DFT results

LDA gives Sr3In (P4/mmm) a density of states within about 0.2 eV of the Fermi level of 1.062 states/eV per atom and a mean Fermi velocity of 3.314 10⁵ m/s.